Simulation summary

With rev-vdW-DF2//r2SCAN+rVV10, we obtain for the reaction Zn (adatom) + Ga (top layer) → Zn (top layer) + Ga (adatom) (incorporation of an adatom) on pristine GaP(110) (1.25 nm² supercell) (remark: not checked against measurements) an incorporation energy (negative if favourable) of -0.23 eV.
Calculations on the reaction Te (adatom) + P (top layer) → Te (top layer) + P (adatom) (incorporation of an adatom) on pristine GaP(110) (1.25 nm² supercell) with rev-vdW-DF2//r2SCAN+rVV10 (remark: not checked against measurements) yield an incorporation energy (negative if favourable) of 0.22 eV.